First-principles data

| crystal | symmetry | case | experimental value | method | remark | result |
|---|---|---|---|---|---|---|
| tetragonal Zn2PBr | I-42d, #122 | neutral Br_P, supercell size: 32 atoms, reference: pure elements | - | hybrid DFT (HSE06) | doubtful: it includes the strain energy of another functional's geometry | defect formation enthalpy ΔHf 3.33 eV |
| orthorhombic HfGeO4 | Cmmm, #65 | neutral Hf_Ge, supercell size: 24 atoms, reference: pure elements | - | MACE-MPA-0 (machine-learned potential) | - | defect formation enthalpy ΔHf -5.64 eV |
| orthorhombic K3NbO2Se2 | Fmm2, #42 | - | - | DFT (PBEsol) | - | total (electronic + ionic) dielectric constant 6.6 |
| monoclinic Zn6S5Te (100) | C2, #5 | film thickness 11.6 Å | - | vdW-DF3-opt2 | - | IP 5.83 eV |
| tetragonal Ag5Cu2 (110) | I4/mmm, #139 | film thickness 10.0 Å | - | DFT (PBEsol) | - | surface energy σ 1.22 J/m2 |
| orthorhombic Cs2AgNbS4 (010) | Fddd, #70 | film thickness 17.6 Å | - | DFT (LDA) | - | IP 4.73 eV |
| tetragonal ScZr5Zn4 | P4/mmm, #123 | Ga_Zn (site 1 of 2), 1 in every 16 substituted | - | DFT (r2SCAN) | - | D(E) averaged from about 0.4 eV below to about 0.4 eV above EF 0.732 states/eV per atom |
| tetragonal SrAgTeF | P4/nmm, #129 | - | - | GAM | - | calculated band-gap energy 1.50 eV |
| hexagonal RbLuO2 | P6_3/mmc, #194 | - | - | DFT (r2SCAN) | - | ΔEf -2.96 eV atom⁻¹ |
| rhombohedral La8As3P3N | R-3m, #166 | O_P, 1 in every 6 substituted | - | DFT (r2SCAN) | - | energy of substitution -1.69 eV |
| Zn2SiO4-II | - | - | Zn2SiO4 (willemite, R-3): band gap = 5.4 eV | TM | - | calculated largest energy gap near the Fermi level 2.759 eV; calculated HOMO-LUMO gap 2.759 eV |
| L10 NiFe | - | Re_Ni, 1 in every 16 substituted | - | DFT (r2SCAN) | doubtful | energy of substitution 1.47 eV |
| trigonal HfTa3C2As2 (11-20) | P3m1, #156 | film thickness 8.3 Å | - | r²SCAN+SOC | - | work function Φ 4.17 eV |
| Sc6AlN7 | R-3 | neutral Sc vacancy, 28-atom cell | - | HLE16 | - | calculated largest energy gap near the Fermi level 1.100 eV; calculated HOMO-LUMO gap 0.000 eV |
| rhombohedral Ag3Cu7 | R-3m, #166 | Mn_Cu (site 1 of 4), 4.76% Mn-doped | - | DFT (PBEsol) | - | D(E) averaged from about 0.4 eV below to about 0.4 eV above EF 0.318 states/eV per atom; spin polarisation of the electronic states near the Fermi level -6.12 %; total spin moment per cell 3.853 μ_B; largest on-site spin moment 3.611 μ_B |
| InGaSSe | R3m | neutral In-on-Se antisite (next to 3 In), 32-atom cell, from the pure elements | - | PET-OMat-S+D3(BJ) (machine-learned potential) | - | defect formation enthalpy ΔHf 2.22 eV |